We ran RPBE on GB diffusion of H in the Σ5 (210)[001] symmetric tilt GB of fcc Rh (remark: the same calculation in r2SCAN missed its lab check) and found that its segregation energy relative to the most stable site in bulk Rh (negative = favourable) is -0.39 eV.